Computed values

Q: What does HSE06 on r2SCAN geometries give for an In atom (bonded to 5 O; 3.47 Å from the defect) at an O vacancy holding one H (charge +1; as H on metal; the missing O was bonded to 2 In and 2 Ga; nearest metals Ga at 1.9 Å, In at 2.2 Å, Ga at 2.6 Å, In at 2.8 Å and In at 3.5 Å) in amorphous InGaZnO4 cooled from the melt at 270 K/ps (remark: such values missed their lab check, which had only other elements; a learned potential made the glass)?
A: The ¹¹⁵In NQCC (C_Q) is -234 MHz.